DFT results

Task: estimate the HSE06-D3(BJ)//r²SCAN+rVV10 with a ωB97M-V cluster correction result for the etch step (*O)3Si(NH2) + HCl(g) → (*O)3SiCl + NH3(g) (HCl replacing NH2) on α-cristobalite SiO₂(101) at 4.9 NH₂/nm² (1.63 nm² surface cell) (remark: r2SCAN+rVV10 missed its lab check on barriers; a higher saddle may lie on the way; a lower path may exist; a proton is already shared or passed in the adsorbed state; the saddle covers only a later part of the step; the surface is metastable, as it has a lower form).
Answer: activation barrier relative to the adsorbed reactants 1.10 eV